Q: What does r²SCAN give for Na2MnVBr6 (space group R3)?
A: The net spin moment is 0.20 μB per atom.

Task: estimate the HSEsol result for Sr3Ga2As4 (space group No. 15).
Answer: net spin moment 0.00 μB per atom

Task: estimate the r²SCAN result for Ca2Zn2SnN4 (space group R-3m).
Answer: net spin moment 0.00 μB per atom

Task: estimate the r2SCAN+rVV10 result for BaPO3F (space group No. 62).
Answer: net spin moment 0.00 μB per atom

Q: What does r2SCANh give for CaCu2S2 (space group No. 164)?
A: The net spin moment is 0.00 μB per atom.

Q: What does r2SCAN+U give for KFe2F6 (space group P4/mmm)?
A: The net spin moment is 0.00 μB per atom.

Task: estimate the r²SCAN result for Li6Si2O7 (space group No. 113).
Answer: net spin moment 0.00 μB per atom

Q: What does PBE give for ZnS2O7 (space group No. 4)?
A: The net spin moment is 0.00 μB per atom.